Computed values

We ran DFT (PBEsol) on TaV3Ir2Co4 (No. 31) and found that its energy of formation is -0.3 eV/atom.

We ran r2SCAN meta-GGA on Co6PtGe4 (No. 156) (+1.5% (0001) biaxial strain) and found that its net moment is 0.6 μB/atom.

We ran HSE06 hybrid DFT on Li2BeSiTe4 (No. 1) and found that its hole mass (harmonic mean over directions) is 0.594 m_e.

We ran r2SCAN meta-GGA on In2ScBN4 (No. 160) and found that its volume is 13 Å³/atom.